Calculated properties

## aqueous conversion of [WO(C2H3O2)(OH)2(H2O)2] (distorted octahedral, doublet, ligand bound by 1 carboxyl O) to [WO(C2H4O2)(OH)3] (trigonal bipyramidal, doublet, ligand bound by 1 carboxyl O, protonated at carboxyl O), balanced by liquid water; ligand, in any protonation state: acetate
ωB97M-V/SMD//B3LYP-D4 with no outer waters results
remark: not checked against measurements
ΔG° at 25 °C: 11.7 kJ mol⁻¹

## aqueous conversion of [Bi(C3H4N2)2(H2O)6]³⁺ (distorted dodecahedral, singlet, ligand bound by 2 ring N, protonated at ring N ×2) to [Bi(C3H4N2)2(H2O)5]³⁺ (pentagonal bipyramidal, singlet, ligand bound by 2 ring N, protonated at ring N ×2), balanced by liquid water; ligand, in any protonation state: pyrazole
r2SCAN-D4/SMD//B3LYP-D4 with no outer waters results
remark: not checked against measurements
ΔG° at 25 °C: -4.5 kJ mol⁻¹

## the aqueous conversion of [Y(C2H4NO2)(OH)(H2O)5]⁺ (dodecahedral, singlet, ligand bound by 1 amine N and 1 carboxyl O) to [Y(C2H4NO2)(OH)(H2O)6]⁺ (square antiprismatic, singlet, ligand bound by 1 carboxyl O), balanced by liquid water; ligand, in any protonation state: glycinate
PBE0-D3(BJ)/SMD//B3LYP-D4 with no outer waters results
remark: not checked against measurements
ΔG° at 25 °C: 16.7 kJ mol⁻¹

## aqueous conversion of [Bi(C3H4N2)2(H2O)6]³⁺ (dodecahedral, singlet, ligand bound by 2 ring N, protonated at ring N ×2) to [Bi(C3H4N2)2(H2O)4]³⁺ (pentagonal pyramidal, singlet, ligand bound by 2 ring N, protonated at ring N ×2), balanced by liquid water; ligand, in any protonation state: imidazole
LC-ωPBE-D3(BJ)/SMD//B3LYP-D4 with no outer waters results
remark: not checked against measurements
ΔG° at 25 °C: -9.9 kJ mol⁻¹

## aqueous conversion of [Ir(C3H2O4)(H2O)4]⁺ (octahedral, singlet, ligand bound by 2 carboxyl O) to [Ir(C3H3O4)(OH)(H2O)4]⁺ (octahedral, singlet, ligand bound by 1 carboxyl O, protonated at carboxyl O), balanced by liquid water; ligand, in any protonation state: malonate
ωB97M-V/SMD//B3LYP-D4 with no outer waters results
remark: not checked against measurements
ΔG° at 25 °C: 32.2 kJ mol⁻¹

## the aqueous conversion of [Ni(C10H13N2O8)]⁻ (distorted octahedral, triplet, ligand bound by 2 amine N and 4 carboxyl O, protonated at carboxyl O) to [Ni(C10H13N2O8)(H2O)]⁻ (octahedral, triplet, ligand bound by 2 amine N and 3 carboxyl O, protonated at carboxyl O), balanced by liquid water; ligand, in any protonation state: ethylenediaminetetraacetate
PBE0-D3(BJ)/SMD//B3LYP-D4 with no outer waters results
remark: not checked against measurements
ΔG° at 25 °C: 3.6 kJ mol⁻¹

## the aqueous conversion of [Ce(C6H6O7)(H2O)6]⁺ (capped square antiprismatic, doublet, ligand bound by 1 alcohol OH and 2 carboxyl O, protonated at carboxyl O and coordinated alcohol O) to [Ce(C6H6O7)(H2O)5]⁺ (square antiprismatic, doublet, ligand bound by 1 alcohol OH and 2 carboxyl O, protonated at carboxyl O and coordinated alcohol O), balanced by liquid water; ligand, in any protonation state: citrate
r2SCAN-D4/SMD//B3LYP-D4 with no outer waters results
remark: not checked against measurements; Ce's f orbital was held fixed, which can move it by several kJ/mol
ΔG° at 25 °C: 12.9 kJ mol⁻¹